1. PbCdSe2 (P63mc), -1.5% uniaxial strain along [11-20]: GLLB-SC harmonic mean of the directional hole effective masses 1.286 m_e
2. cubic intermetallic ReNiSn (#216), with the lattice vectors of MnNiSn: PBEsol bulk modulus 202 GPa